First-principles data

We ran TASK on C_i point defect near the interface of a-Al2O3 on a-InGaZn4O7 (5.7 Å into the amorphous InGaZn4O7 from interface 2, bonded to 3 O at charge +4, bonded to 1 In + 2 O at charge +2) (remark: one site in one model; the glass itself may hold the carrier; includes a wider rearrangement of the stack; not converged with the cell's size; an unsure charge correction; its depth differs with its charge; the same calculation in HSE06 missed its lab check) and found that its transition level above valence band of amorphous InGaZn4O7 (+4/+2) is 1.99 eV.
We ran HISS on C_i point defect near the interface of a-HfO2 on a-InGaZn4O7 (4.5 Å into the amorphous InGaZn4O7 from interface 2, bonded to 3 O at charge +4, bonded to 1 Ga + 2 O at charge +2) (remark: one site in one model; a metastable level in HSE06; the glass itself may hold the carrier; includes a wider rearrangement of the stack; the defect moves or rebonds away from this site; not converged with the cell's size; the same calculation in HSE06 missed its lab check) and found that its transition level above valence band of amorphous InGaZn4O7 (+4/+3) is 3.18 eV.